First-principles data

Calculations on an O atom (neighbours Ga at 1.94 Å (which has 5 O), Zn at 2.01 Å (4 O), In at 2.06 Å (4 O); 2.79 Å from the defect) at an O vacancy (charge 0; the missing O was bonded to 1 Ga and 2 Zn; nearest metals Ga at 1.4 Å, Zn at 1.8 Å, Zn at 1.9 Å, Ga at 2.9 Å and Ga at 3.0 Å) in amorphous InGaZnO<sub>4</sub> quenched at 3 K/ps (1 eV broadening, energy scale calibrated to ZnO's measured peak) with r2SCAN with a full core hole (remark: such values missed their lab check; a learned potential made the glass) yield an onset of the O K-edge absorption (where the cross-section reaches 0.25 Mb) of 531.11 eV, a centroid of the O K-edge absorption (over 528 to 548 eV) of 538.63 eV, a peak energy of the O K-edge absorption (1st of 3 peaks) of 534.6 eV, a peak energy of the O K-edge absorption (2nd of 3 peaks) of 539.1 eV and a peak energy of the O K-edge absorption (3rd of 3 peaks) of 547.4 eV.